First-principles data

According to scalar-relativistic r²SCAN, an isolated pair of neutral Co and Ag atoms (lowest electronic state found) has a HOMO energy at 2.2 Å of -3.64 eV.

According to r²SCAN+rVV10, the reaction Ge2H6(g) → Ge2H5* + H* (dissociative adsorption) at two neighbouring atoms of a step's edge (bare Si and bare Si) on Si(001)-(2×1):H surface with SB steps of the nonrebonded type, bare only at the reaction site (surface cell area 4.73 nm²) has a d(Ge-Si) of the new bond, product of 2.38 Å and a d(H-Si) of the new bond, product of 1.50 Å.

According to r²SCAN-D4//ωB97X-D3(BJ), ion-pair production in the gas phase (e + CHF2CF2CH2F → CHF2CFCH2F⁺ + F⁻ + e) (parent molecule: 1,1,2,2,3-pentafluoropropane) (remark: not checked against measurements) has a thermochemical onset at 0 K of 10.31 eV.

At the GGA-PBEsol level, wurtzite-structure AlN containing 16.7 at.% calcium and 16.7 at.% tin relative to total cations (σ = 0, monodomain, single SQS configuration, Al32Ca8Sn8N48) (remark: the same calculation in r2SCAN+rVV10 missed its lab check) shows a piezoelectric strain constant d33 of 9.1 pm/V, a piezoelectric strain constant d31 of -4.1 pm/V, a piezoelectric strain constant d15 of -5.4 pm/V and a d33,f (clamped film, along c) of 5.78 pm/V.

At the ωB97M-V//ωB97X-D3(BJ) level, ReH⁻ formation by electron attachment to gas-phase Re(O)H with loss of a neutral oxygen atom (remark: not checked against measurements; includes a large, rough spin-orbit shift; a ground state's spin is unsure) shows a thermochemical onset at 0 K of 5.45 eV.

At the HSE06 ΔSCF on r²SCAN+rVV10 geometries level, a C atom (in C2H4O2; bonded to 3 H and C) of reacted acetic acid (inserted into a surface Ge-Si bond) on Si0.5Ge0.5(100) with Si–OH and Ge–H on every dimer, alternating sides along the dimer row (at a coverage of 0.82/nm²) (remark: one random arrangement of the alloy; other products may be lower) shows a binding energy Eb of the carbon 1s level with respect to the vacuum level of the surface without adsorbates (calibrated to one measured line) of 289.41 eV.

At the r²SCAN+rVV10 level, Au6 cluster on Cu(100) (without surface reaction) (remark: this method missed its lab check; a larger cell may hold a lower, longer shape) shows an energy of the heaped or upright form less the flat-lying form of 0.93 eV.

At the RPBE on r²SCAN geometries level, Zr on Ru's site at the top of the slip by 1/3[-12-10] on (10-10) in ruthenium [P63/mmc] (remark: not checked against measurements; the reference site may not be converged) shows a ΔE_seg (site adjacent to the fault plane, nearest position, negative = segregation favored) of -0.919 eV.

At the LAK + Boltzmann transport level, D022 Al3V(112) with a flat, clean surface (primitive surface cell) (remark: the same calculation in r2SCAN missed its lab check on pure metals) shows a diffuse scattering fraction 1 - p (0 for specular scattering) of 0.585, a resistivity size-effect coefficient per surface, Δρ × t, thick-film limit, average over current directions of 112.00 μΩ cm nm, a thickness-normalised excess resistivity Δρ·d for one surface of a thick film, current in the [11-1] direction of 133.32 μΩ cm nm, a thickness-normalised excess resistivity Δρ·d for one surface of a thick film, current in the [1-10] direction of 91.09 μΩ cm nm, a complement of the specularity parameter, 1 - p, before structural relaxation (0 for specular scattering) of 0.567 and a (ρ_film − ρ0)·t/2 for a thick film with two identical, totally diffuse surfaces of 191.47 μΩ cm nm.

At the ωB97M-V/SMD//B3LYP-D4 with no outer waters level, the aqueous equilibrium [In(C2H3N3)(H2O)5]³⁺ + C2H3N3 ⇌ [In(C2H3N3)2(H2O)4]³⁺ + H2O (ligand, in any protonation state: 1,2,4-triazole) (remark: this method missed its lab check; the method's mean absolute error on like measurements is 8.1 log units) shows a decadic logarithm of the complexation constant at 25 °C of 1.1 and a standard Gibbs free energy of reaction at 25 °C of -6.4 kJ mol⁻¹.

At the transition-state theory on r²SCAN+rVV10 level, the reaction RuO4 → RuO4* (in which the surface's Si-N bond parts) at a full inhibitor layer of 1,2,4-triazole (bound by triazole + NH2* → C2H2N3* + NH3; 3.4 per nm²), less one molecule per cell, on amorphous Si3N4 surface with 4.3 NH2 nm⁻² and 4.3 NH nm⁻² (1.16 nm² periodic slab, gas held at 10 Pa) (remark: not checked against measurements; from a constrained structure, not a true saddle; its edge-sharing tetrahedra may be unusually reactive; one patch of a glass that a learned potential made; the slab has a lower form; with estimated vibrations) shows a log10 of the frequency factor for reaction of the adsorbed molecule in s⁻¹ at 250 °C of 12.3 and a log10 of the rate constant from the adsorbed state in s⁻¹ at 250 °C of -19.8.

At the r²SCAN+rVV10 level, Ruddlesden-Popper-type Sr3Ti2O7 with 1 La and 1 Sc substituting for Sr and Ti, respectively, per 2 formula units (lowest arrangement found, stress-free, space group P1, the ideal Ruddlesden-Popper cell's axes a ≤ b) (remark: not checked against measurements; the cell is polar, so this may be a frozen ferroelectric's response; includes local shifts around the defects) shows an ionic polarization calculated from formal charges of 11.0 μC/cm².

According to LAK on r²SCAN geometries, an O atom (bonded to 2 In and 1 Ga at 1.85 to 2.26 Å) in amorphous mixed oxide of indium, gallium and zinc in the atomic proportions 5:1:6 (melt-quench model no. 3, without defects) (remark: such values missed their lab check; a learned potential made the glass) has a ¹⁷O C_Q of -4.69 MHz.

At the r²SCAN + harmonic transition-state theory level, an O vacancy near the SiO2/Si(001) interface (model 2) (0.3 Å into the amorphous SiO2 from interface 1, total charge 0, reaction: Si-Si + H2O → Si-OH + H-Si) (remark: one path at one site in one model; the bonds that change differ from those named; only H's modes are counted, with one too many at the saddle; no tunnelling; not checked against measurements) shows a forward-rate isotope ratio, H over D, at T = 125 °C of 1.2, a forward-rate isotope ratio, H over D, at T = 400 °C of 1.1, a H/D KIE for the reverse step at 125 °C of 0.5 and a H/D KIE for the reverse step at 400 °C of 0.7.

According to r²SCAN ΔSCF on r²SCAN+rVV10 geometries, a surface Mo atom (bonded to 10 Mo, and to Si of the adsorbate; 0.1 Å above the adsorbate-free surface's top heavy atom) beside the adsorbed product of the step SiH2* → SiH* + H* (earlier: SiH4 dissociates at its bond to H, then the fragment gives H to the face) on uncovered (110) face of molybdenum (at a coverage of 0.89/nm²) (remark: its lab check passed, but had no case like this; the product may have lower forms) has a Mo 3d5/2 BE (vs. EF, one-point calibration to experiment) of 227.78 eV, a ΔBE(Mo 3d5/2) vs. the substrate peak of -0.11 eV, a Mo 3d5/2 XPS shift due to initial-state effects, measured from the substrate's own peak of 0.02 eV and a final-state contribution to the Mo 3d5/2 core-level shift relative to the substrate peak of -0.13 eV.

At the HSE06-D3(BJ)//r²SCAN+rVV10 level, the reaction O-SiPh(OMe)2* + H2O → O-SiPh(OH)(OMe)* + MeOH (co-reactant's ligand exchange; following O-H* + SiPh(OMe)3 → O-SiPh(OMe)2* + MeOH; the grafted Si is bonded to one O of the surface) on low-cristobalite SiO2(101) with 4.9 single silanol groups per square nanometre (surface cell area 1.63 nm²) (remark: r2SCAN+rVV10 missed its lab check on barriers; a higher saddle may lie on the way) shows an activation energy from the adsorbed state of 1.41 eV, a saddle-point energy relative to the separated reactants of 0.62 eV and an Ea,rev (from adsorbed products) of 1.23 eV.

According to HSE06 ΔSCF on r²SCAN+rVV10 geometries, a C atom (bonded to H and 2 C; one of 5 alike) of intact adsorbed SiPh(OMe)3 on hydroxylated m-HfO2(-111) slab with 2.3 singly coordinated and 2.3 bridge-bonded OH groups per nm² of surface (at a coverage of 0.76/nm²) (remark: not checked against measurements) has a core-level C 1s binding-energy shift (relative to C bonded to H and 2 C in gaseous SiPh(OMe)3, 1.39 and 1.39 Å from its heavy neighbours) of -0.79 eV.

At the DFT-LDA level, polar orthorhombic (Pca21) HfO2 with Sc on 6.25% of the cation sites and compensating vacancies on 1.56% of the O sites ((001) film at +3% biaxial strain, one quasi-random Hf30Sc2O63 cell, single domain, axis 1 the long one and 3 along the polarization as counted from fluorite) (remark: not checked against measurements) shows an elastic tensor component C44 of 83 GPa, an elastic tensor component C55 of 68 GPa and an elastic tensor component C66 of 101 GPa.

At the rev-vdW-DF2 level, the reaction Al(N(CH3)2)2* → Al(N(CH3)2)* + N(CH3)2* on Al/Rh-terminated RhAl(110) (remark: this method puts whole depositions too far uphill) shows an energy of reaction with all species adsorbed separately of 0.41 eV.

At the ωB97X-D3(BJ) level, BCl3 + Zn(C2H5)2 → BCl2CH2CH3 + Zn(C2H5)Cl (gas-phase ligand exchange) shows a length of the first reactant's boron–chlorine bond undergoing reaction of 1.74 Å, a Mayer's bond order for the reacting boron-chlorine bond in the first-listed reactant of 1.33, a first reactant's Hirshfeld charge on boron of 0.16 e, a d(Zn–C) of the reacting bond in the second reactant of 1.96 Å, a Mayer bond order in reactant 2 of the Zn–C bond involved in the reaction of 0.97 and a Zn Hirshfeld charge (reactant 2) of 0.48 e.

At the DD-RSH-CAM level, interstitial Mo in In4AsP3 [P-43m] (ordered phase of the alloy) (remark: a lower state may be missing; less sure for a partly filled d or f shell; this method missed its lab check) shows a (+3/+2) defect level above the top of the valence band of 0.40 eV and a (+3/+2) defect level below the bottom of the conduction band of 0.78 eV.

At the r²SCAN+rVV10 level, hydroxylated wurtzite ZnO(0001) with 5.6 bridging OH per nm², after adsorbing 3.7 HCl per nm² (surface unit cell of 1.08 nm²) (remark: a rebuilt layer, which a real surface needn't reach; from a provisional projection; the polar slab has an unscreened field) shows an average H–O ICOHP of added H bonded to 1 O of -8.72 eV and a mean ICOBI per H–O bond, added H with 1 O neighbors of 0.69.

At the r²SCAN+rVV10 with HSE06 band edges level, a Si atom occupying an O lattice site in alpha-tin monoxide [P4/nmm] (optimal growth conditions for doping, Si at -3.29 eV and O at -2.93 eV on a chemical-potential scale where the pure elements are 0) (remark: an unsure finite-size correction; not checked against measurements) shows a ΔEf(q = 0) with the Fermi energy at the VBM of 7.17 eV, a ΔEf(q = -2) with the Fermi energy at the VBM of 7.93 eV and a ΔHf (EF = E_VBM + Eg/2) of 7.17 eV.

According to r²SCAN, a Zn atom (bonded to 4 O; 2.47 Å from the defect) at interstitial H (charge +1; as a hydroxyl; nearest metals Zn at 2.5 Å, Zn at 2.6 Å, Zn at 2.6 Å, In at 2.7 Å and In at 3.2 Å) in amorphous InGaZnO4 with a low mass density of 5.24 g cm⁻³ (remark: such values missed their lab check; a learned potential made the glass; includes a lasting rearrangement of the glass) has a zinc-67 quadrupolar coupling C_Q of 18.2 MHz and an EFG asymmetry parameter η of 0.62.

At the PBEsol on r²SCAN geometries level, dissolved Ag in tungsten carbide [P-6m2] (Δμi ≤ 0 and vacancy E_f ≥ 0 as the only bounds on the rich limits, no limits from other compounds) (remark: the same calculation in r2SCAN missed its lab check) shows an equilibrium activation energy for diffusion by the W vacancy mechanism, relative to its most stable site (W-rich limit) of 9.68 eV and an activation energy for W-vacancy-mediated diffusion at equilibrium under C-rich conditions, referenced to the most stable site of 9.19 eV.

According to transition-state theory on ωB97M-V//PBE0-D3(BJ), the gas-phase reaction AlMe2(OtBu) → AlMe2(OH) + Me2C=CH2 (remark: not checked against measurements) has a log10 of the high-pressure-limit rate constant in s⁻¹ at 200 °C of -14.7, a log10 of the high-pressure-limit rate constant in s⁻¹ at 300 °C of -9.7 and a log10 of the high-pressure-limit rate constant in s⁻¹ at 400 °C of -6.2.

According to HSE06 on r²SCAN geometries, an O vacancy (charge +1; the missing O was bonded to 1 In, 1 Ga and 1 Zn; nearest metals Ga at 1.8 Å, Zn at 1.9 Å, In at 2.4 Å, Zn at 3.3 Å and Zn at 3.4 Å) in amorphous mixed oxide of indium, gallium and zinc in the atomic proportions 2:1:2 (remark: not checked against measurements; a learned potential made the glass; this form is never the stable one in HSE06) has a root-mean-square width of the entire electron spin resonance spectrum arising from indium, gallium and hydrogen hyperfine interactions of 31.2 mT, a second-moment width √M2 of the full In, Ga and H ESR hyperfine envelope omitting the nucleus with the largest share of M2 of 7.1 mT and a spin participation ratio (as a fraction of a cell of about 160 atoms) of 0.051.

According to rev-vdW-DF2, CH3C(CH)CH3* on Rh(111) (remark: this method missed its lab check) has an E_f (vs. CH4(g), H2(g)) of 2.37 eV.

According to HSE, P on C's site next to interstitial H in 4H-SiC [P63mc] (4H polytype, charge +1, spin 1/2, on the hexagonal site of C, about Cs symmetry, nucleus: Si with 3 C at 1.85 to 1.86 Å and 1 P at 2.18 Å, 3.88 Å from the atom with the most spin) (remark: this charge is never the stable one; the isotropic part lacks core polarization) has an isotropic part of the ²⁹Si hyperfine tensor of -75.4 MHz and an axial component b of the ²⁹Si hyperfine tensor (A∥ = a + 2b) of -17.3 MHz.

According to HSE, a W atom occupying an In lattice site in bixbyite indium oxide [Ia-3] (lowest formation energy configuration for each q) (remark: an unsure charge correction; not checked against measurements) has a relaxation volume ΔV_rel of the +3 charge state, Fermi energy at the valence band edge of 1.2 Å^3 and a defect relaxation volume in charge state +3 at EF = E_CBM of 19.0 Å^3.

According to harmonic transition-state theory on rev-vdW-DF2, the reaction SiH3SiHSiH3* → SiH3SiH* + SiH3* on Si-terminated tetragonal WSi2(112) (remark: this method missed its lab check on barriers; no saddle, as the path falls straight to the products) has a log10 of the forward rate coefficient in s⁻¹ at 200 °C of 8.1, a log10 of the forward rate coefficient in s⁻¹ at 300 °C of 8.8, a log10 of the forward rate coefficient in s⁻¹ at 400 °C of 9.2 and a log10(k_rev/s⁻¹) at 300 °C, per site at unit coverages of 4.1.

According to PBEsol on HSE06 geometries, a Ga vacancy defect complexed with a B atom occupying a Ga lattice site in wurtzite gallium nitride [P63mc] (q = 0, S = 3/2, approximately C1 symmetry) has a summed spin population Σρ(B) of -0.01 electrons, a summed spin population Σρ(Ga) of 0.02 electrons and a summed spin population Σρ(N) of 2.98 electrons.